DFT results

According to rev-vdW-DF2, SiBr(CH$_3$)$_2$* on W(110) (remark: this method missed its lab check; some starts fell apart, so it may be short-lived) has a formation energy (against CH4(g), SiH4(g), HBr(g) and H2(g)) of 0.05 eV. At the DLPNO-CCSD(T)/CBS//B3LYP-D4 plus ωB97M-V/SMD solvation level, the wet-etch step in which aqueous H$_3$O⁺ cleaves the Si-Si bond of the Si cluster model Si(OH)$_3$-SiH$_3$ by acid hydrolysis (3 extra explicit H2O, [etchant] = 1 M, associative pathway) (remark: this method missed its lab check; probably too high, as the hydronium must stay beside the bond) shows a Gibbs energy of the reactant complex relative to the separated reactants (25 °C) of 30.5 kJ/mol, a Gibbs energy of the first transition state relative to the separated reactants (Si-O forms and H transfer, 25 °C) of 88.8 kJ/mol, a Gibbs energy of the intermediate relative to the separated reactants (adduct, 25 °C) of 85.7 kJ/mol, a Gibbs energy of the second transition state relative to the separated reactants (Si-Si breaks and 3 H transfers, 25 °C) of 154.0 kJ/mol and a Gibbs energy of the product complex relative to the separated reactants (25 °C) of -65.3 kJ/mol. According to RPBE//rev-vdW-DF2, the reaction Ru(Me-amd)2* + O* → Ru(CH3NC(CH3)NCH2)(Me-amd)* + OH* on Ru(10-11) (Me-amd: N,N'-dimethylacetamidinate) has an activation barrier from the separately adsorbed reactants of 1.36 eV. At the LDA on r2SCAN geometries level, 1/2[110](001) slip in NiSi$_2$ (nickel disilicide) in Fm-3m, no. 225 (interlayer distance across the slip plane: 1.35 Å) (remark: not checked against measurements) shows a unstable stacking fault energy (relaxed only along the normal) of 1952 mJ/m². According to PBEsol on HSE06 geometries, the model's 14 O atoms bonded to two Al and one In in the amorphous Al2O3 in a stack of Al$_2$O$_3$/InAs(001) stack (In-terminated substrate) (remark: atoms' shifts narrowly missed their lab check; one small model of the interface) has a mean initial-state O 1s binding-energy shift (relative to the mean line inside the amorphous Al2O3) of 0.30 eV, a lowest initial-state O 1s binding-energy shift (relative to the mean line inside the amorphous Al2O3) of -0.11 eV and a highest initial-state O 1s binding-energy shift (relative to the mean line inside the amorphous Al2O3) of 0.88 eV. At the r2SCAN level, non-polar orthorhombic (Pbcn) HfO2 (clamped to the polar phase's (001) plane at +1% biaxial strain, in its own lowest orientation) (remark: not checked against measurements) shows a shortest edge of the pseudocubic cell of 5.080 Å, a middle edge of the pseudocubic cell of 5.299 Å and a longest edge of the pseudocubic cell of 5.590 Å. At the HSE06 level, a V_O+2H complex in a-InZnO (In:Zn = 1:2) (average over sites) (remark: a learned potential made the glass; not checked against measurements; the RPA puts such levels lower in energy) shows a transition level below conduction band (+2/0) of -0.76 eV and a transition level below conduction band (+2/0, after any downhill hop at each charge) of -0.74 eV. According to RPBE, a Si dangling bond back-bonded to three N atoms near the interface of Si$_3$N$_4$ on the polar faces of GaN (5.1 Å into the amorphous Si3N4 from interface 2, the N face, (000-1), of GaN against Si3N4, total charge 0, reaction: Si• + HF → Si-F + H) (remark: one path at one site in one model; the start was held apart, and is no minimum; the path dips below its start; not checked against measurements) has an energy of the initial state relative to the neutral dangling bond alone and HF in the gas of 0.26 eV.